DFT results

LaNi2B2C in I4/mmm by WC => calculated VBM–CBM gap 0.00 eV
w-AlN, (10$\bar{1}$0) surface plane, 5.4 Å slab by GGA-PBEsol => calculated VBM–CBM gap 2.52 eV [experiment: bulk AlN (wurtzite, P63mc): band gap 6.2 eV (300 K, direct)]
wurtzite GaN, (10$\bar{1}$0) surface plane, 8.4 Å slab by HSE06@PBE => calculated VBM–CBM gap 2.65 eV [experiment: bulk GaN (hexagonal, P63mc): band gap 3.4 eV]
BeAgGaS$_3$ in P$\bar{1}$, (100) surface plane, 14.6 Å slab by HSE06@PBE => calculated VBM–CBM gap 1.64 eV
Ag$_2$Cu$_2$Al in I4mm by PBE+D4 => calculated VBM–CBM gap 0.00 eV
orthorhombic BaTiO$_3$ by LDA => calculated VBM–CBM gap 1.92 eV [experiment: BaTiO3 (perovskite): band gap 3.2 eV (approximate, undoped)]
ScPb$_2$BiO$_6$ in Amm2 by B3LYP => calculated VBM–CBM gap 1.06 eV
Ga2InAl2N5 in Cm by AM05 => calculated VBM–CBM gap 1.48 eV
nickeline (NiAs), (11$\bar{2}$0) surface plane, 7.2 Å slab by r²SCAN => calculated VBM–CBM gap 0.00 eV [experiment: bulk NiAs (niccolite, P63/mmc): band gap 0 eV (metallic, no gap)]
Pd4SiGe3 in R3 by r²SCAN => calculated VBM–CBM gap 0.00 eV
NaCl-type CsH by WC => calculated VBM–CBM gap 2.19 eV [experiment: band gap 4.4 eV (at zero pressure)]
InAlAsP in P3m1, (11$\bar{2}$0) surface plane, 8.2 Å slab by r²SCAN => calculated VBM–CBM gap 2.02 eV